DD-r2SCANH with spin-orbit coupling predicts that BaZnO2 (space group P3121) has an excess of the least direct gap over the band gap by DD-r2SCANH of 0.02 eV. r²SCAN gives Ti6BP2 (space group P-62m) a spin polarisation of the current, negative for the minority spin of 0.0 %.